At the r²SCAN level, Bi3AlS6 (Cmc21) shows a refractive index na (E ∥ a) of 3.307, an index of refraction for b-polarized light of 3.219 and a refractive index nc (E ∥ c) of 3.232.